Calculated properties

| compound | case | functional | volume [Å³ per atom] |
|---|---|---|---|
| ε-iron monosilicide | -4.5% biaxial strain in the (110) plane | r²SCAN | 10.0 |